{"formula": "gaseous Rh(NH2)⁺", "case": "quartet, cation of: amidorhodium", "xc": "ωB97X-D3(BJ)", "Rh–N interatomic distance [Å]": 1.928}
{"formula": "aqueous equilibrium [Fe(CN)5(H2O)]²⁻ + CN⁻ ⇌ [Fe(CN)6]³⁻ + H2O", "case": "ligand, in any protonation state: cyanide", "xc": "ωB97M-V/SMD//B3LYP-D4 with no outer waters", "remark": "this method missed its lab check; the method's mean absolute error on like measurements is 8.1 log units; a species' energy may be somewhat high, as it was relaxed in another filling of its open shell", "log K for binding at 25 °C": 11.7, "standard Gibbs free energy of reaction at 25 °C [kJ mol⁻¹]": -66.9}
{"formula": "MeCHO adsorbed on β-Si3N4(0001) with 6.0 NH2 and 6.0 NH per nm²", "case": "coverage 0.67 per nm², reacted: C2H6NO (with NH2 from the surface, on Si)", "xc": "r2SCAN+rVV10", "remark": "not checked against measurements; other products may be lower", "reactive adsorption energy from the gas (negative if exothermic) [eV]": -1.20}
{"formula": "H-passivated Si(001)-(2×1) with +1.5% biaxial in-plane strain", "case": "reaction Ge2H6(g) + H* → GeH3* + GeH4(g) (exchange with a surface group; the molecule's Ge atom gives one of its own H atoms to the leaving group, and takes the surface's) at a surface Si atom, 2.44 nm² cell", "xc": "transition-state theory on RPBE//r2SCAN+rVV10", "remark": "not checked against measurements", "log10 of the rate in s⁻¹ per unoccupied site for gas-phase reactant at 1 Torr crossing the barrier at 400 °C": -9.0, "log10 of the rate in s⁻¹ per unoccupied site for gas-phase reactant at 1 Torr crossing the barrier at 600 °C": -6.1, "log10 of the rate in s⁻¹ per unoccupied site for gas-phase reactant at 1 Torr crossing the barrier at 800 °C": -4.3, "log10 of the rate in s⁻¹ per unoccupied site for gas-phase reactant at 1 Torr crossing the barrier at 1000 °C": -3.0}
{"formula": "low-density non-crystalline InGaZnO₄ (mass density 5.24 g/cm³)", "case": "O atom (neighbours Ga at 1.86 Å (which has 4 O), Zn at 1.95 Å (4 O), In at 2.11 Å (5 O)), defect-free, quenched sample 1, 1 eV broadening, energy scale calibrated to ZnO's measured peak", "xc": "LAK with a full core hole on r2SCAN geometries", "remark": "such values missed their lab check; a learned potential made the glass", "photon energy at which the O K-edge absorption cross section first reaches 0.25 Mb [eV]": 531.65, "spectral centroid E_c of the oxygen K-edge absorption in the range 528 to 548 eV [eV]": 538.41, "position of the 1st of 3 absorption peaks at the O K edge [eV]": 533.9, "photon energy of O K-edge absorption peak 2 of 3 [eV]": 535.8, "position of the 3rd of 3 oxygen K-edge X-ray absorption peaks [eV]": 544.9}
{"formula": "CH2 adsorbed on Mo/N-terminated β-Mo2N(001)", "xc": "RPBE//rev-vdW-DF2", "remark": "the same calculation in rev-vdW-DF2 missed its lab check", "ΔE_form (ref. CH₄(g) and H₂(g)) [eV]": 1.02}
{"formula": "an isolated pair of neutral Li and Al atoms", "case": "lowest electronic state found, head-on collision, by centre-of-mass energy", "xc": "scalar-relativistic LDA", "remark": "not checked against measurements", "closest-approach distance at 1000 eV [Å]": 0.1967, "closest-approach distance at 3000 eV [Å]": 0.1027}
{"formula": "excess hydrogen atom in a-Ti₃₇Al₂₇C₃₆", "case": "mean over cells, without zero-point energy", "xc": "PBEsol on rescaled r2SCAN geometries", "remark": "not checked against measurements; a learned potential made the glass", "ΔE_sol per atom from H₂(g) at the lowest-energy site [eV]": -0.55}